DFT results

RPBE at r²SCAN's lattice predicts that the (Fᵢ + P_{Si}) complex in 4H-silicon carbide (4H polytype, charge state 0, point group Cs) (remark: further local modes may be missing) has a mean P–C distance (defect P to 4 C neighbours) of 1.837 Å and a mean F–Si distance (defect F to 3 Si neighbours) of 1.886 Å.